{"compound": "Ga2 O7 Si2", "space_group": "C2/m, monoclinic", "method": "DFT (PBEsol)", "static ε_r": 17.2}
{"compound": "Mg1 S4 Se2 Zn5", "space_group": "P3m1, trigonal", "system": "biaxially strained by +2% in the (0001) plane, cell otherwise fixed", "method": "DFT (PBEsol)", "static ε_r": 9.6}
{"compound": "CaPb2F6", "space_group": "Immm", "system": "on the lattice of SrPb2F6", "method": "DFT (r2SCAN)", "static ε_r": 29.3}
{"compound": "Au1 K1 O2", "space_group": "Cmcm, orthorhombic", "method": "DFT (r2SCAN)", "static ε_r": 6.0}
{"compound": "Al4 As4 Ga1 P1", "space_group": "I-4m2, tetragonal", "method": "DFT (PBEsol)", "static ε_r": 12.0}
{"compound": "CaYAgTe3", "space_group": "Cmcm", "method": "DFT (r2SCAN)", "remark": "doubtful", "static ε_r": 19.6}
{"compound": "Cl6 Rb2 S1", "space_group": "Fm-3m, cubic", "system": "uniaxial strain ∥ [111]: +1%, transverse dimensions constant", "method": "PBEsol+D3(BJ)", "static ε_r": 8.1}
{"compound": "Ag3 Hf1 Li1 Se4", "space_group": "P-43m, cubic", "method": "DFT (PBEsol)", "static ε_r": 9.4}
{"compound": "scheelite SrWO4", "space_group": "I41/a, tetragonal", "system": "-0.75% uniaxial deformation along [110]", "method": "DFT (PBEsol)", "static ε_r": 9.4, "experiment": "unstrained SrWO4 (scheelite, I41/a): static permittivity 8.1 (ceramic, at microwave frequency)"}
{"compound": "Hf3N4", "space_group": "C2/m", "system": "-2.25% biaxial strain in the (001) plane", "method": "DFT (r2SCAN)", "remark": "doubtful", "static ε_r": 36.5, "experiment": "Hf3N4 (amorphous): static permittivity 30 (film, grown by atomic layer deposition)"}
{"compound": "Br6 Li1 Rb2 Rh1", "space_group": "P-3m1, trigonal", "method": "DFT (PBEsol)", "static ε_r": 8.4}
{"compound": "Zn2Sn2S3Se", "space_group": "Cm", "method": "DFT (r2SCAN)", "static ε_r": 13.5}
{"compound": "CsNa2YCl6", "space_group": "R3", "method": "DFT (PBEsol)", "static ε_r": 6.6}
{"compound": "Mg1 Te1", "space_group": "R3m, rhombohedral", "method": "DFT (PBEsol)", "static ε_r": 8.0, "experiment": "Mg1 Te1 (β, wurtzite, P63mc): static permittivity 6.1"}
{"compound": "Ga1 O3 Si1", "space_group": "P-31m, trigonal", "system": "[0001]–[11-20] shear strain: +0.75%", "method": "DFT (PBEsol)", "static ε_r": 8.3}
{"compound": "Cd2 Hf1 O6 Sn1", "space_group": "R3, rhombohedral", "system": "(0001) plane strained biaxially by +3%", "method": "DFT (PBEsol)", "static ε_r": 29.3}